Calculated properties

Formula & System & Theory & Remark & Result \\
\hline
missing O atom near the interface of a GeO$_{2}$ film on Ge(001) & within a-GeO$_{2}$, 0.1 Å beyond interface 2, first shell of 2 Ge & TASK & one site in one model; a metastable level in HSE06; the same calculation in HSE06 missed its lab check & ε(-1/-2) − E$_{VBM}$, Ge 0.71 eV \\
Ge DB (three Ge back bonds) with the DB atom replaced by N near the Al$_{2}$O$_{3}$/Ge(001) interface & depth 0.5 Å in the Ge, lower (001) face against Al$_{2}$O$_{3}$, interface 2 & HISS & one site in one model; one charge is only metastable; the same calculation in HSE06 missed its lab check & ε(-1/-2) − E$_{VBM}$, Ge 0.98 eV \\
a Ge dangling bond (backed by three Ge) near the interface of HfO2 on Ge(001) & 0.4 Å into the Ge from interface 1, the upper (001) face of Ge against HfO2 & HISS & one site in one model; the same calculation in HSE06 failed its lab check on Si and SiC & ε(0/-1) − E$_{VBM}$, Ge 0.35 eV \\
a Ge dangling bond (backed by two Ge and one O) near the interface of SiO2 on Ge(001) & 0.6 Å into the Ge from interface 1 & DFT-HSE06 & one site in one model; this method failed its lab check on Si and SiC & ε(+1/-1) − E$_{VBM}$, Ge 0.08 eV \\